Within r²SCAN+U, the lithium nickel fluoride Li<sub>2</sub>NiF<sub>6</sub> in P4<sub>2</sub>/mnm, no. 136 is found to have a density of 3.50 g/cm3 and an energy above the lowest-energy combination of other phases of 9 meV per atom.
Within r2SCAN meta-GGA, the strontium cobalt iron oxide Sr<sub>5</sub>Co<sub>2</sub>Fe<sub>2</sub>O<sub>11</sub> in I4/mmm, no. 139 is found to have an E<sub>form</sub> of -2.31 eV/atom.
the thallium copper beryllium fluoride Tl<sub>2</sub>CuBeF<sub>6</sub> in Cmcm, no. 63 was studied in r2SCAN meta-GGA, where its volume per atom equals 15.6 Å^3/atom.
Within r2SCAN meta-GGA, ClCoI in Cc, no. 9 is found to have a volume per atom of 33.0 Å^3/atom.